DFT results

formula  symmetry  system  method  remark  result
Sc6As2PSe3  C2/m, no. 12  -  r²SCAN+SOC  -  density of states N(E) averaged over approximately EF ± 0.4 eV 0.404 states/eV per atom
Sr2PdAg  P4/mmm  -  hybrid DFT (HSE06)  -  C13 19.96 GPa; C33 53.81 GPa; C44 14.24 GPa; isotropic Poisson ratio (VRH) 0.291; isotropic aggregate VP 3.072 km/s; vt (polycrystal) 1.668 km/s
LiAlI4  I-4, no. 82  -0.5% (100) biaxial strain  WC  -  cell volume per atom 39.7 A^3/atom
Cs2MnF5  P4/mmm  -  HISS  -  magnetic moment per atom 0.00 μB/atom
ordered Ti4FeZn0.5Cd0.5  I4/mmm, no. 139  +1.5% [001] uniaxial strain  DFT-PBEsol  -  wavenumber of the lowest-lying optical phonon at the Brillouin zone centre (negative if imaginary) 102.7 cm⁻¹
YTlSSe  P-6m2, no. 187  -  WC  -  cell volume per atom 26.3 A^3/atom
LuHfZr2N  P4/mmm, no. 123  -  DFT-PBEsol  -  formation enthalpy -0.72 eV/atom
Na4RaP2  R-3m, no. 166  -  PET-MAD-S 1.6 (machine-learned potential)  without LO-TO splitting  highest Γ-point phonon frequency 252 cm⁻¹
InAlPAs  R3m  +1% biaxial strain in the (0001) plane  N12  -  energy relative to the unstrained structure 2.197 meV atom⁻¹; average in-plane stress (σxx + σyy)/2 (tensile > 0) 1.532 GPa
Ga9NAs8  P31m  -  r²SCAN+rVV10  -  cell volume per atom 21.0 A^3/atom
V2Fe3Al  P4/mmm  -  r²SCAN+rVV10  -  formation enthalpy -0.14 eV/atom
K2AlH5  P4/mmm, no. 123  -  DFT (LDA)  -  wavenumber of the lowest-lying optical phonon at the Brillouin zone centre (negative if imaginary) 107.2 cm⁻¹